Calculated properties

Calculations on a slab model of the (110) surface of Cr3W (ca. 8 Å thick, outermost chromium exchanged for iron) with DFT (PBEsol) yield a workfunction of 4.91 eV. Calculations on WAs2 [C2/m] with DFT (r2SCAN) yield an atomic volume of 17.0 Å³ per atom. With WC, we obtain for a neutral oxygen monovacancy (V_{O}) (site 2 of 4) in AsNbO4 [No. 4] (24 atoms/cell) a computed occupied-unoccupied gap of 1.304 eV. With DFT (r2SCAN), we obtain for a (11-20) slab of Al2Cu3NiHf2 [No. 156] (10.4-Å-thick slab) a specific surface energy of 2.11 J/m2. Calculations on a slab model of the (100) surface of AlGa2MgCa (ca. 11 Å thick, outermost aluminum exchanged for tin) with hybrid DFT (HSE06) yield a computed bandgap of 0.00 eV. With r²SCAN+SOC, we obtain for a neutral Au vacancy (5-fold site) in Ca3Au4Zn7 [P-1] (28-atom cell, from the pure elements) (remark: doubtful: it includes the strain energy of another functional's geometry) an E_form of 1.97 eV. Calculations on a (100) slab of Mn2BaPAs [No. 107] (3.8-Å-thick slab) with hybrid DFT (HSE06) yield a mean density of states in a window of roughly ±0.2 eV centred on EF of 0.337 states/eV per atom, a DOS spin polarization near EF of 72.09 % and a largest single-site spin moment (m_max) of 3.842 μ_B. Calculations on a (010) slab of FeNbGe [No. 62] (7.6-Å-thick slab) with hybrid DFT (HSE06) yield a computed bandgap of 0.00 eV. Calculations on a (100) slab of Ru2CeP2 [No. 139] (6.0-Å-thick slab) with hybrid DFT (HSE06) (remark: doubtful: the cell's symmetry or starting geometry may have kept it from a lower structure) yield a mean density of states in a window of roughly ±0.2 eV centred on EF of 0.601 states/eV per atom. Calculations on a (010) slab of AgMo6 [No. 69] (4.4-Å-thick slab) with EAM (force field) yield a specific surface energy of 1.90 J/m2. With hybrid DFT (HSE06), we obtain for Ag4Cu4Rh [No. 139] an atomic volume of 14.7 Å³ per atom. Calculations on the (100) surface of MoRh2Co [I4/mmm] (5.6 Å film) with r²SCAN+rVV10 yield a mean density of states in a window of roughly ±0.2 eV centred on EF of 1.110 states/eV per atom, a DOS spin polarization near EF of -3.34 % and a largest single-site spin moment (m_max) of 2.127 μ_B. With DFT (r2SCAN), we obtain for a (001) slab of Zr2Hf2C3 [No. 2] (11.2-Å-thick slab) a specific surface energy of 2.16 J/m2. With hybrid DFT (HSE06), we obtain for Co2VNb [No. 123] a mean density of states in a window of roughly ±0.2 eV centred on EF of 0.490 states/eV per atom, a DOS spin polarization near EF of -1.35 % and a largest single-site spin moment (m_max) of 1.766 μ_B. Calculations on VBiO3 [Pnma] with PET-OMat-S (machine-learned potential) yield an atomic volume of 12.5 Å³ per atom. With sX-LDA, we obtain for Al2PtRh [No. 123] a mean density of states in a window of roughly ±0.4 eV centred on EF of 0.249 states/eV per atom. Calculations on AuYSi [No. 62] with optB88-vdW yield a mean density of states in a window of roughly ±0.4 eV centred on EF of 0.395 states/eV per atom. With hybrid DFT (HSE06), we obtain for GaAl3In2P4As2 [No. 5] an average nearest-neighbor distance around Al (CN = 4) of 2.414 Å and an average nearest-neighbor distance around Ga (CN = 4) of 2.401 Å. Calculations on a (100) slab of Ta5Ti2 [No. 139] (4.9-Å-thick slab) with hybrid DFT (HSE06) yield a mean density of states in a window of roughly ±0.2 eV centred on EF of 0.728 states/eV per atom. Calculations on a (010) slab of Zn2Ba2PAsO [No. 8] (6.1-Å-thick slab) with DFT (PBEsol) yield a computed bandgap of 0.66 eV. Calculations on NbVO4 [No. 51] with DFT (r2SCAN) yield a lattice parameter a of 3.933 Å, a lattice parameter b of 6.213 Å and a c-axis lattice parameter of 8.786 Å. Calculations on Sn3VSe8 [No. 164] with HSE06+D3(BJ) yield a computed bandgap of 0.00 eV. Calculations on an iron substitutional on iridium (Fe_{Ir}) in IrP2 [No. 14] (1 out of 12) with hybrid DFT (HSE06) yield a substitutional energy of 2.98 eV. With DFT (r2SCAN), we obtain for Re substituting for Mg in chalcopyrite MgSiP2 [I-42d] (25% Re) (remark: doubtful) a total spin magnetic moment of the cell of 0.417 μ_B and a largest single-site spin moment (m_max) of 0.156 μ_B. With DFT (PBEsol), we obtain for a (001) slab of MnCu4Te4 [No. 121] (11.8-Å-thick slab) a specific surface energy of 0.58 J/m2. Calculations on Mo10WTi3Ta2 [No. 47] with HISS yield a computed bandgap of 0.00 eV. Calculations on a 2D slab of C2N2H5Cl [No. 36] (2 layers thick) with TASK yield an average electron effective mass of 3.16 mₑ. Calculations on a (111) slab of Ir3U [No. 221] (11.6-Å-thick slab) with r²SCAN+SOC yield a workfunction of 4.23 eV. With hybrid DFT (HSE06), we obtain for Ni2PdTi3 [No. 123] a mean density of states in a window of roughly ±0.2 eV centred on EF of 0.953 states/eV per atom. Calculations on a (100) slab of NiCoZr4 [No. 97] (9.5-Å-thick slab) with DFT (PBEsol) yield a specific surface energy of 2.10 J/m2. Calculations on Zn2CdSeTe2 [No. 119] with hybrid DFT (HSE06) yield a computed widest gap in the density of states around EF of 1.720 eV and a computed occupied-unoccupied gap of 1.720 eV. With rVV10, we obtain for a bromine substitutional on selenium (Br_{Se}) (6-fold site) in Bi3Se4 [No. 166] (1 out of 16) a substitutional energy of 0.00 eV.